Calculated properties

Calculations on the (101) tetragonal Co1 Ni1 Si4 surface (#123) (terminated by 2 Si over CoNi) with r2SCAN meta-GGA yield a surface relaxation Δz of the outer Si atoms (relative to the slab center, outward positive) of -0.12 angstrom.

Calculations on interstitial O in Ruddlesden–Popper Ba3Sn2O7 with r²SCAN with HSE06 band edges (remark: further charges may be stable) yield an emission bandwidth at 300 K for electron capture by a center of charge +1 of 0.70 eV.